DFT results

| crystal | system | theory | remark | result |
|---|---|---|---|---|
| gaseous Bi(SH) | name: (sulfanyl)bismuth | ωB97M-V//ωB97X-D3(BJ) | - | Bi 6p weight in the excess-electron MO of the relaxed anion 97 %; root-mean-square radius of the excess electron's orbital at the optimized anion geometry 2.0 Å |
| single Cl-for-O substitution in an amorphous oxide with cation composition In:Ga:Zn = 2:2:1 | O site, pre-defect nearest-neighbor distances 2.12 Å (In), 2.13 Å (Zn), 2.19 Å (In), 2.25 Å (In) | DFT-HSE06 | a learned potential made the glass; not checked against measurements; one site in one model; includes a lasting rearrangement of the glass | transition level ε(+/-) measured down from the CBM -1.07 eV |
| gas-phase abstraction Ni(dmap)2 + OH → Ni(CH3N(CH3)CH2CH(CH2)O)(dmap) + H2O | dmap: 1-dimethylamino-2-propoxide | ωB97X-D3(BJ) | - | activation entropy at 298 K and 1 bar relative to the separated reactants on the doublet surface -144.9 J/(mol K); zero-point energy correction to the activation enthalpy from separated reactants (doublet pathway) -3.5 kJ mol⁻¹ |
| HF adsorbed on Br-terminated Si(100)-(2×1) with one Br per dimer atom | molecular adsorbate, areal density 0.85 nm⁻² | ωB97M-V//r²SCAN+rVV10 | not checked against measurements | adsorption energy, defined as E(adsorbate/surface) − E(surface) − E(free adsorbate) -0.25 eV |
| P at the (21-31) twin boundary in hcp Ru | one solute per 0.93 nm² of boundary area | DFT-r2SCAN | not checked against measurements; the host has moments that may be an artifact | E_seg^FS (substitutional site in bulk Ru → as-cleaved surface site, negative = bound) -3.24 eV |
| zircon (ZrSiO4) | Bi replacing Zr (BiZr) | DFT-HSE06 | a charge may not be stable; this method missed its lab check on levels | zero-phonon line for electron capture in charge state 0 4.53 eV; lattice relaxation energy for electron capture by the 0 charge state 0.93 eV; mean phonon energy Eph for capture of an electron by the 0 charge state 89 meV; lower bound on the HR factor for electron capture at charge 0 10.4; classical nonradiative multiphonon (NMP) barrier for electron capture in charge state 0 3.49 eV; peak photon energy emitted if electron capture by the 0 charge state is radiative 3.60 eV |
| baddeleyite-type hafnium oxide | C replacing O (CO), O site with 3 Hf ligands, mean bond length 2.08 Å, net spin moment 0 μB when the charge is +4 and 1 μB when it is +3, metastable geometry at charge +3 | DD-r²SCAN | it has rearranged away from the named sites; the host also self-traps holes; such barriers missed their lab check, and real ones can be far lower | classical hole trapping barrier from configuration-coordinate potential energy curves, defect charge +3 before capture 0.47 eV; Marcus barrier for hole capture in charge state +3 0.62 eV |
| In2O3 in the amorphous state | In atom (neighbours O at 2.13, 2.15, 2.16 and 2.17 Å; H at 1.89 Å; nearest metal In at 3.25 Å; 1.89 Å from the defect) at an O vacancy holding two H (charge 0; as two H on metals; the missing O was bonded to 4 In; nearest metals In at 2.1 Å, In at 2.4 Å, In at 2.7 Å, In at 2.8 Å and In at 3.5 Å) | DFT-r2SCAN | such values missed their lab check, which had only other elements; a learned potential made the glass; includes a lasting rearrangement of the glass | indium-115 quadrupolar coupling C_Q 232 MHz; asymmetry parameter of the nuclear quadrupole interaction 0.35 |